DFT results

We ran DFT (r2SCAN) on the F-P complex formed by replacing two Cu atoms with one F and one P in Cu (Fm-3m) (cell with 108 lattice sites, actual separation 3.22 Å, nominal site separation 3.57 Å, 4 mutual host neighbours) (remark: this method missed its lab check on indium's pairs in Cu and Ag) and found that its binding energy E<sub>b</sub> (positive values indicate an attractive interaction) is 0.191 eV. We ran PBEsol on rescaled r2SCAN geometries on the F-F pair (F off-centre on a vacant Al site) in Al (Fm-3m) (108-site supercell, 2.28 Å apart, on lattice sites 4.88 Å apart, sharing 2 host neighbours, each F beside 3 Al) (remark: the same calculation in r2SCAN missed its lab check on indium's pairs in Cu and Ag; takes r2SCAN's k-mesh correction, which is too large for this functional; may include binding to the vacancy beside F; the interaction reaches far, so further shells and periodic images may matter) and found that its binding energy E<sub>b</sub> (positive values indicate an attractive interaction) is 0.359 eV.